Simulation summary

[HSE06 hybrid DFT] Si(001)–SiO2 interface model 3, Si atom (bonded to 1 H at 1.49 Å and 3 Si at 2.27 to 2.36 Å; bonded to the added H; 2.0 Å into the Si from the interface) at a Si vacancy with added H (charge +1; 3.1 Å into the Si from the interface) in a stack (remark: one small model of the interface; atoms move off their sites): ground-state Si partial charge from intrinsic atomic orbitals = 0.01 e
[HSE06 ΔSCF on r2SCAN geometries] a-Ga-Zn-O (cation ratio Ga:Zn = 5:1), Zn atom (neighbours O at 1.99, 2.01, 2.04, 2.06 and 2.36 Å; nearest metal Ga at 2.97 Å; 3.09 Å from the defect) at interstitial H (charge +1; as a hydroxyl; nearest metals Ga at 2.4 Å, Ga at 2.4 Å, Ga at 2.5 Å, Ga at 2.9 Å and Zn at 3.1 Å) (remark: not checked against measurements; a learned potential made the glass; without the cell's charged background, about 0.2 eV higher per unit of positive charge): Zn 2p chemical shift in binding energy, referenced to the average of all Zn sites in the defect-free film = 0.23 eV
[HSE06 ΔSCF on r2SCAN+rVV10 geometries] a-InGaZnO4 (6.9 OH/nm²), surface In atom (bonded to 4 O, and to O of the adsorbate; 0.7 Å below the adsorbate-free surface's top heavy atom) beside the adsorbed product of the step O-In(acac)2* + H2O → O-In(OH)(acac)* + Hacac (earlier: In(acac)3 binds at O-H and loses acac as Hacac), coverage 0.86 × 10¹⁴ cm⁻² (remark: its lab check passed, but had no case like this; one small patch, and a learned potential made the glass; the surface is metastable, as it has a lower form; its calibration, in a metal, may not carry over; the product may have lower forms): E_B(In 3d5/2) (adsorbate-free surface E_vac = 0, calibrated to one experimental line) = 449.11 eV
[rev-vdW-DF2] monoclinic HfO2(001) hydroxylated to 7.6 bridging OH nm⁻², ordered monolayer of the aminosilane C14H16F17NSi (O-H* + R-SiMe2(NMe2) → O-SiMe2R* + HNMe2, R = 1H,1H,2H,2H-perfluorodecyl), Γ = 2.53 molecules nm⁻², 2/cell: number of tail bonds in the gauche conformation = 0 per cell, average number of bonds formed with the substrate = 1 per molecule, bond length ⟨r(Si_mol–O_surf)⟩ = 1.69 Å
[DFT (PBEsol)] hydroxylated α-cristobalite SiO2(101) (single silanols, 4.9 OH/nm²), band of the bend of OH bonded to Ge (one mode per cell) at the reacting site before the step Ge-O-H* + HfCl4 → Ge-O-HfCl3* + HCl (earlier: GeCl4 binds at O-H and loses Cl as HCl, then H2O replaces the grafted group's Cl with OH, releasing HCl (three times)), 1.6 nm² surface cell (remark: not checked against measurements): IR intensity per cell with the field normal to the surface = 4.1 km/mol
[r2SCAN meta-GGA] anatase TiO2 (space group I41/amd, no. 141), Zn_i center, at the energy minimum of the migration path (remark: not checked against measurements): lowest principal value of the force dipole tensor at defect charge q = +2, Fermi level at the top of the valence band (positive when it dilates the crystal) = 7.2 eV, intermediate principal component of the defect elastic dipole in charge state +2, Fermi energy at the valence-band maximum, positive for a defect that expands the host = 10.6 eV, maximum principal elastic dipole, charge +2, E_F − E_VBM = 0 (positive for expansion) = 17.2 eV
[optB86b-vdW] AbA/BcB/AbA/BaB/AbA-stacked 5-layer WS2, stacking listed bottom to top, anions in uppercase (remark: not checked against measurements; this method probably binds layers somewhat too strongly): layer-layer binding energy per vdW interface = 25.26 meV Å⁻²
[HSE06 hybrid DFT] tetragonal SrTiO3 (space group I4/mcm), Co on Ti's site, charge -2, spin 3/2, about Ci symmetry, nucleus: Ti with 6 O at 1.81 to 2.05 Å, 3.86 Å from the atom with the most spin, mean of 4 alike (remark: not checked against measurements; some of the distortion may be the host's own): e²qQ/h of ⁴⁷Ti = -19.4 MHz, EFG asymmetry parameter η = 0.29
[rev-vdW-DF2 on r2SCAN+rVV10 geometries] x = 1.75 composition of a-SiOₓ modeled by Si40O70, reaction Si-Si + HBr → Si-Br + H-Si of one molecule with one Si-Si bond, reaction at one typical bond 2.35 Å long, with 3 O and 1 Si around the attacked silicon and 3 O and 1 Si around the outgoing one, whose remaining bonds lie 106°, 109° and 117° from the reacting bond (remark: the same calculation in r2SCAN+rVV10 missed its lab check on reaction energies; the glass is a bond-switching model; other bonds change too): reaction energy ΔE referenced to the isolated molecule and the bare glass, negative if favorable = 1.03 eV
[ωB97M-V//ωB97X-D3(BJ)] gas-phase dissociation Cu(nacnac)(PF3)⁺ → Cu(PF3) + nacnac⁺ (rearranged), nacnac: N,N'-dimethyl-2,4-pentanediiminato (remark: not checked against measurements): 0 K dissociation energy = 2.18 eV
[r2SCAN meta-GGA] amorphous Ga-Zn oxide (Ga:Zn = 2:1), Ga atom (bonded to 5 O; 4.00 Å from the defect) at an O vacancy holding one H (charge +1; as H on metal; the missing O was bonded to 3 Ga; nearest metals Ga at 1.6 Å, Ga at 2.7 Å, Ga at 3.2 Å, Ga at 3.4 Å and Zn at 3.4 Å) (remark: such values missed their lab check; a learned potential made the glass; the sign means little, as η is near 1): NQCC C_Q for Ga-71 = -4.9 MHz, EFG asymmetry parameter η = 0.97
[HISS + one-dimensional multiphonon theory with HSE06 coupling] rutile GeO2 (space group P42/mnm), Cr on Ge's site, net spin 1 μB at charge +1 and 2 μB at charge 0 (remark: a lower electronic state was found; other routes probably dominate; depends on where the coupling is taken; such values missed their lab check badly, and real capture can be far faster): hole trapping cross-section at 300 K, direct multiphonon mechanism, trap charge 0 before capture = 8.2e-20 cm²
[r2SCAN+rVV10//rev-vdW-DF2] solid Cr(C10H9)2 (C10H9 has SMILES Cc1ccc2cccc[c-]12), molecular crystal, space group P21/c, 4 formula units per primitive cell (remark: the same calculation in rev-vdW-DF2 missed its lab check on differences between like compounds): E_sub (no ZPE or thermal corrections) = 129.8 kJ/mol, enthalpy of sublimation at 298 K, estimated as the static sublimation energy minus 2RT = 124.9 kJ/mol
[harmonic transition-state theory on RPBE//rev-vdW-DF2] dissociation of adsorbed MoO2Cl2 into MoOCl2* and O* on Si-terminated MoSi2(112) (tetragonal phase) bearing 4.0 N(CH3)2 per nm², supercell area of 1.24 nm² (remark: the surface itself rearranges; any barrier to entering the layer is left out; may be too fast, as any rise to the separated fragments isn't counted): log10(reaction probability per collision from the gas) at 300 °C, site blocking by the layer ignored = -8.3
[r2SCAN on HSE06 geometries] HfZrO4 (space group Pc), Ga on Hf's site next to a vacancy of O, polar orthorhombic phase, Hf and Zr in alternate (001) planes, charge +2, spin 1/2, on the O site with 2 Hf and 1 Zr at a mean 2.11 Å, about C1 symmetry, nucleus: O with 2 Hf at 2.01 to 2.21 Å and 1 Zr at 2.15 Å, 2.7 Å from the atom with the most spin: e²qQ/h for ¹⁷O = 1.63 MHz, net unpaired spin inside the atomic Voronoi polyhedron = 0.050 electrons
[r2SCAN meta-GGA] Pca2_1 HfO2:Mg with 3.12% Mg on the cation sublattice and 1.56% compensating plus 3.12% uncompensated V_O on the O sublattice, zero external stress, random alloy modelled by one Hf31MgO61 SQS (remark: not checked against measurements): lattice parameter a = 5.237 Å, b lattice parameter = 5.023 Å, lattice constant c = 5.055 Å
[DD-RSH-CAM] Al8SbAs7 (space group F-43m, no. 216), Rh_Al center, ordered-alloy host, Wyckoff position 16e, coordinated by 3 As and 1 Sb (mean bond length 2.49 Å): ZPL (h⁺ capture at q = -1) = 1.13 eV, relaxation energy for hole capture in charge state -1 = 0.18 eV, mean phonon energy ħω for hole capture at q = -1 = 33 meV, Huang–Rhys factor (lower bound) for hole capture in the -1 charge state = 5.6, classical activation energy for non-radiative capture of a hole by the defect with charge -1 = 1.23 eV, PL peak position for radiative hole capture by the -1 charge state = 0.95 eV
[r2SCAN+rVV10//rev-vdW-DF2] reaction Ru(C2H5)Cp(CO)2* → Ru(C2H5)(CO)2* + (Cp)* on Ru(10-15) precovered with 11.8 H per nm², supercell area of 1.69 nm² (remark: the same calculation in rev-vdW-DF2 missed its lab check on clean surfaces' barriers; the barrier may be too high, as the path starts above the reactants' lowest state; DFT didn't follow the whole path; it binds differently on the clean surface; the clean surface's value is doubtful): transition-state energy relative to that on the clean surface, both referenced to the gas phase = 1.84 eV
[DFT-LDA] perovskite BaTiO3:La,Ga (4 La_Ba + 4 Ga_Ti per 8 f.u.), disorder modeled by one SQS, zero external stress, Cc space group, a ≤ b ≤ c in pseudocubic notation (remark: not checked against measurements): lattice parameter a = 3.883 Å, b-axis lattice constant = 3.883 Å, lattice parameter c = 3.913 Å, cell volume divided by the number of formula units = 59.00 Å^3, average bond angle at the anions bridging octahedra = 169.9 deg, largest departure of a unit-cell angle from 90° = 0.2 deg
[r2SCAN+rVV10//rev-vdW-DF2] reaction Al(CH3CH(CH2)CH3)2(hfac)* → Al(CH3CH(CH2)CH3)(hfac)* + CH3CH(CH2)CH3* on Al/Cu-terminated θ-CuAl2(101), hfac: hexafluoroacetylacetonate (remark: the same calculation in rev-vdW-DF2 missed its lab check; the surface itself rearranges; the barrier may be far too high, as the top wasn't joined to the reactant; no saddle, as the path falls straight to the products; further bonds break past the saddle): barrier along the proposed path, relative to the adsorbed reactant = 0.30 eV
[DD-PBE0 on HSE06 geometries] beta-Si3N4, C_N–Si_N pair, q = +1, S = 1/2, 3-fold and 3-fold coordinated N sites with mean Si–N distances of 1.73 and 1.73 Å, approximate C1 symmetry (remark: this charge is never the stable one): N↑ − N↓ summed over all C atoms = 0.00 electrons, N↑ − N↓ summed over all N atoms = 0.39 electrons, N↑ − N↓ summed over all Si atoms = 0.60 electrons
[rev-vdW-DF2 + harmonic transition-state theory] C diffusion toward the bulk at the Mo(111) surface, 1.9 C nm⁻², initial state: lowest-energy site ≤ 2.15 Å deep, final state: lowest-energy site 2.15–4.3 Å deep (remark: this method missed its lab check): common logarithm of the first-order rate constant (s⁻¹) at 200 °C = -5.5, common logarithm of the first-order rate constant (s⁻¹) at 300 °C = -2.2, common logarithm of the first-order rate constant (s⁻¹) at 400 °C = 0.0
[r2SCAN meta-GGA] a-In-Zn-O (cation ratio In:Zn = 1:1), Zn atom (bonded to 4 O; 3.99 Å from the defect) at an O vacancy (charge +2; the missing O was bonded to 2 In and 2 Zn; nearest metals In at 2.2 Å, Zn at 2.3 Å, Zn at 2.5 Å, In at 2.7 Å and Zn at 2.9 Å) (remark: not checked against measurements; a learned potential made the glass; includes a lasting rearrangement of the glass; without the cell's charged background, about 0.2 eV higher per unit of positive charge; with the core hole its sign may differ): initial-state zinc 1s core-electron binding energy minus its mean value in the film without defects = 0.17 eV, initial-state Zn 1s core-level shift (CLS) from the same atom's binding energy in the pristine structure = 0.08 eV
[r2SCAN meta-GGA] RuAl (space group Pm-3m, no. 221), Ar on Ru's site near Ru on Al's site (remark: it's magnetic in only some functionals): distance from the Ar defect atom to the nearest Ru site of the perfect lattice = 0.27 Å
[PBEsol on HSE06 geometries] m-ZrO2, Al_Zr–Vac_O pair, charge 0, spin 1/2, on the O site with 3 Zr at a mean 2.09 Å, about C1 symmetry, nucleus: Zr with 7 O at 2.07 to 2.29 Å, 3.4 Å from the atom with the most spin (remark: not checked against measurements): ⁹¹Zr quadrupole coupling constant C_Q = -26.3 MHz
[LAK on r2SCAN+rVV10 geometries] hexagonal 2H-MoTe2 (P63/mmc) with Mo sites 4.17% occupied by Sn (5.4×10²⁰ dopants/cm³), layered crystal in bulk form, neutral dopant superlattice, r2SCAN+rVV10 cell parameters of the undoped host, SOC excluded (remark: not checked against measurements; the conduction band edge is ill-defined): shift ΔE of the lowest CBM-derived majority-spin level upon doping = -0.339 eV, percentage spectral weight in the lowest-lying majority-spin level of the split conduction band bottom = 11 %, ΔE on doping (2nd-lowest sublevel of the split CB edge, majority spin) = -0.066 eV, spectral weight of level 2 (second-lowest in energy) of the split conduction band edge, majority spin = 49 %, majority-spin ΔE_CB of the third-lowest split conduction band edge level on doping = 0.277 eV, spectral weight of the third-lowest component of the split conduction band edge, spin majority = 17 %
[r2SCAN meta-GGA] Cl at the coincidence-site interface formed by Cu(111) and wurtzite-type AlN(000-1) with N termination, most stable site, solute coverage 1 atom per 0.72 nm², 13:9 coincidence cell, 13.9° rotation, AlN strained -2.2% and -2.2% (remark: an idealized interface, with no sites tried inside the AlN): nearest Cu neighbor distance of the Cl solute = 2.28 Å, nearest N neighbor distance of the Cl solute = 2.98 Å, Voronoi cell volume of the Cl solute = 15.1 Å^3
[harmonic transition-state theory on RPBE//rev-vdW-DF2] reaction Ir(MeCp)(chd)* → Ir(cyclo[C(CH2)CHCHCHCH])(chd)* + H* on Ir(211) precovered with 1.6 (MeCp) per nm², 1.82 nm² cell, chd: 1,3-cyclohexadiene (remark: may be too fast, as any rise to the separated fragments isn't counted): log10(reaction probability per collision from the gas) at 300 °C, site blocking by the layer ignored = -17.6
[HSE06 hybrid DFT] A-type La2O3, Cu_La center, charge +2, spin 1, about C1 symmetry, nucleus: La with 7 O at 2.33 to 2.78 Å, 2.78 Å from the atom with the most spin, mean of 2 alike (remark: a lower, rearranged state exists; the isotropic part lacks core polarization): isotropic hyperfine constant a_iso of ¹³⁹La = -6.22 MHz, axial component T of the ¹³⁹La A-tensor (A∥ = a_iso + 2T) = -0.58 MHz
[r2SCAN meta-GGA] NbSi2 (space group P6222, no. 180), Zn interstitial migration: Bader charge on Zn in the most stable configuration = -0.97 e, μ(Zn) in the lowest-energy state = 0 μB, defect relaxation volume in the ground state = 18.4 Å^3, nearest zinc-silicon separation in the lowest-energy state = 2.19 Å, nearest zinc-niobium separation in the lowest-energy state = 2.68 Å
[rev-vdW-DF2] surface-hydroxylated α-Al2O3(0001) with bridge-bonded OH at an areal density of 15.3 nm⁻², band of the Al-O stretch of OH bonded to two Al (one mode per cell) at the reacting site after the step O-H* + SiMe3Cl → O-SiMe3* + HCl, 1.4 nm² surface cell (remark: such values missed their lab check in r2SCAN+rVV10; the product may have lower forms; less sure, as it couples to atoms that were held): harmonic wavenumber = 649 cm^-1
[ωB97M-V//ωB97X-D3(BJ)] gas-phase dissociation CrO2(OiPr)2 → CrO(OiPr)2 + O (remark: not checked against measurements; the double hybrid and the other functionals disagree): bond dissociation energy (BDE) at 0 K = 4.04 eV